Computed values

With r²SCAN, we obtain for RbAlTh2Ti2O10 (P21/c) a density of 6.43 g/cc, an energy relative to competing phases of 67 meV per atom and an atomisation energy per atom of 6.86 eV/atom.